Calculated properties

With r2SCAN+rVV10, we obtain for Cr1 Mn2 S6 Sb1 in Cc, No. 9 (remark: the magnetic order is undecided) a net magnetic moment μ of 0.63 μB/atom.

Calculations on In2 S5 Si1 in P6₃/mmc, No. 194 with r2SCAN+rVV10 yield a net magnetic moment μ of 0.00 μB/atom.

Calculations on WAl2As4 in P63/mmc with r2SCAN+rVV10 yield a net magnetic moment μ of 0.00 μB/atom.

Calculations on Ni3 Pd1 Sb3 in Cmcm, No. 63 with r2SCAN+rVV10 yield a net magnetic moment μ of 0.00 μB/atom.